{"compound": "Au1 K2 Se6 U2", "space_group": "C2/m, #12", "method": "r²SCAN+rVV10", "electron effective mass m* [mₑ]": 2.50}
{"compound": "Mn1 O6 Ta1 Zn2", "space_group": "P1, #1", "method": "hybrid DFT (HSE06)", "largest unsigned sphere-projected magnetic moment among manganese sites [Bohr magnetons]": 3.32}
{"compound": "C17H13BrN4O2", "space_group": "P-1, #2", "method": "r²SCAN+rVV10", "nitrogen 2p occupation number per atom": 3.4, "occupied N 2p band center relative to the valence band maximum [eV]": -4.26, "bromine 4p occupation number per atom": 5.0, "occupied Br 4p band center relative to the valence band maximum [eV]": -2.24}
{"compound": "F5 Np1 Rb1", "space_group": "C2/c, #15", "method": "DFT (r2SCAN)", "net magnetic moment μ [μB/atom]": 0.00}